Within DD-PBE0 on HSE06 geometries, substitutional vanadium in Si-I (charge 0, spin 1/2, about D2d symmetry, nucleus: Si with 3 Si at 2.35 Å and 1 V at 2.45 Å, 2.45 Å from the atom with the most spin, mean of 4 alike) (remark: the ground state is unsure; sensitive to the k-mesh; the isotropic part lacks core polarization) is found to have an isotropic hyperfine interaction with the ²⁹Si nucleus of 56.1 MHz and an axial spin-dipolar term b of the ²⁹Si A-tensor (A∥ = a_iso + 2b) of 6.02 MHz.